First-principles data

EAM (force field) run on Fe5Mo3 [Im-3m], (111) plane strained biaxially by +1.2% finished: atomic volume = 13.3 Å³ per atom
PBE+D3(BJ) run on MgPbTe4Zn2 [P-4m2] finished: harmonic average of the effective mass of holes over crystal directions = 0.673 m0
DFT-PBE run on Ba3Na2Sr3 [R3m] finished: formation energy = 0.06 eV per atom
DFT-PBE run on Cl4PtRb2 [P4/mmm], uniaxial strain ∥ [110]: +3% finished: strain energy = 1.751 meV atom⁻¹, uniaxial stress (tension positive) = 0.553 GPa
DFT-PBE run on C2SiZr [P3m1], P3m1-type order, 25% pairs of dissimilar atoms finished: density ρ = 4.427 g/cm³, mean nearest-neighbour distance = 1.992 Å
DFT-PBEsol run on MnTe [I-4m2] finished: K0 = 41 GPa; vs observed: MnTe (P63/mmc): bulk modulus = 54 GPa
DFT-PBEsol run on CSTa2 [Amm2], (001) plane strained biaxially by +0.8% finished: atomic volume = 14.3 Å³ per atom
DFT-PBE run on AuCu3-type In3Y [Pm-3m] finished: ν (Hill average) = 0.302, longitudinal wave velocity of the polycrystalline aggregate = 3.533 km s⁻¹, polycrystalline transverse sound velocity = 1.883 km s⁻¹, Debye temperature ΘD from the average sound velocity = 213.7 K
DFT-PBE run on SSe2TeZn4 [Pm] finished: formation energy = -0.63 eV per atom
revPBE run on KLaO4Ru [I4mm], (001) plane strained biaxially by +4.5% finished: atomic volume = 15.0 Å³ per atom
DFT (LDA) run on MoS4Ti [P-6m2] (remark: doubtful: it includes the strain energy of another functional's geometry) finished: formation energy = -1.19 eV per atom
PET-OMAD-S+D3(BJ) (machine-learned potential) run on Sc3In2Al3N8 [Cm], Cm order with 67% unlike pairs finished: Debye temperature ΘD from the average sound velocity = 655.0 K